Within transition-state theory on HSE06//r2SCAN+rVV10 with r2SCAN+rVV10's prefactor, an isolated Rh adatom on the bare AlN(101̄0) surface (remark: the same calculation in r2SCAN+rVV10 missed its lab check on barriers) is found to have a rate per path of hopping in the second easiest direction (25 °C) of 2.3e-06 s⁻¹, a rate per path of hopping in the second easiest direction (100 °C) of 0.0095 s⁻¹, a rate per path of hopping in the second easiest direction (250 °C) of 130 s⁻¹ and a rate per path of hopping in the second easiest direction (400 °C) of 25000 s⁻¹. Within transition-state theory on PBEsol with r2SCAN+rVV10's prefactor, a single Mo adatom at an A step (with a square microfacet) of Cu(111) (remark: the same calculation in r2SCAN+rVV10 missed its lab check on barriers; the adatom is metastable, as it's lower once it enters or rearranges the surface) is found to have a rate per path of descending the step by a hop (25 °C) of 0.16 s⁻¹, a rate per path of descending the step by a hop (100 °C) of 65 s⁻¹, a rate per path of descending the step by a hop (250 °C) of 60000 s⁻¹ and a rate per path of descending the step by a hop (400 °C) of 2.6e+06 s⁻¹. Al(acac)(CH₃)₂/Ru(0001) (acac: acetylacetonate) was studied in r2SCAN+rVV10//rev-vdW-DF2 (remark: the same calculation in rev-vdW-DF2 missed its lab check; a pose with a barely broken bond is lower; some starts fell apart, so it may be short-lived), where its adsorption energy (negative if bound) equals -2.79 eV and its formation energy (against Al(s), CH4(g), H2O(g) and H2(g)) equals 2.58 eV. Within DFT-r2SCAN, tetragonal (P42/nmc) ZrO2 with La on 6.25% of the cation sites and compensating vacancies on 1.56% of the O sites (clamped to the polar phase's (001) plane at -3% biaxial strain, in its own lowest orientation, one quasi-random Zr30La2O63 cell) (remark: the same calculation in r2SCAN+rVV10 missed its lab check; functionals disagree widely) is found to have a mean static permittivity (at fixed strain) of 63.6, a static permittivity normal to the film (at fixed strain, with its fourfold axis along the film's normal) of 19.8, a lowest principal static permittivity (at fixed strain) of 19.8, a middle principal static permittivity (at fixed strain) of 50.4 and a highest principal static permittivity (at fixed strain) of 120.5. the gas-phase reaction HF + SiH(OSiH3)3 → H2 + SiF(OSiH3)3 (second reactant: a molecular model of a hydride; surface modeled: silica) was studied in ωB97M-V//ωB97X-D3(BJ) (remark: not checked against measurements), where its reaction enthalpy at 298 K equals -145.6 kJ/mol, its Gibbs energy of reaction at 100 °C and 1 bar equals -137.6 kJ/mol, its Gibbs energy of reaction at 200 °C and 1 bar equals -135.6 kJ/mol, its Gibbs energy of reaction at 300 °C and 1 bar equals -133.7 kJ/mol and its Gibbs energy of reaction at 400 °C and 1 bar equals -132.0 kJ/mol. Tricarbonyl(2,3-dimethylbutadiene)ruthenium adsorbed on bare TiN(100) (1.16 nm² cell) was studied in transition-state theory on rev-vdW-DF2//r2SCAN+rVV10 (remark: not checked against measurements), where its Arrhenius activation energy of molecular desorption (250 °C) equals 1.22 eV, its log10 of the rate constant of molecular desorption in s⁻¹ (150 °C) equals 5.9, its log10 of the rate constant of molecular desorption in s⁻¹ (250 °C) equals 8.7, its log10 of the rate constant of molecular desorption in s⁻¹ (350 °C) equals 10.6 and its log10 of the rate constant of molecular desorption in s⁻¹ (450 °C) equals 11.9. Within r2SCAN+rVV10, the reaction O-H* + SiCl4 → O-SiCl3* + HCl (first ligand exchange) on OH/H-terminated Si(100)-(2×1) (one of each per dimer, all OH on the same side of the dimer row) (in-plane supercell area of 1.18 nm²) (remark: not checked against measurements) is found to have an adsorption energy before reaction (negative if bound) of -0.37 eV, a reaction energy (from the separated reactants to the separated products) of -0.56 eV, a reaction energy (from the separated reactants to the adsorbed products, before desorption) of -0.77 eV and a desorption energy of the gaseous product of 0.21 eV. Within r2SCAN+rVV10, H-adatom-decorated Cr_Mo in isolated 1L 2H-MoS₂ (remark: a lower bound, as the guest's own compounds aren't counted; not checked against measurements) is found to have a formation energy when neutral (Mo-rich, with Cr from bcc Cr and H from H2 gas) of 1.85 eV and a formation energy when neutral (S-rich, with Cr from bcc Cr and H from H2 gas) of -0.92 eV.